First-principles data

AuAs3O6 (P2/m) by TM → atomic volume 13 Å³ per atom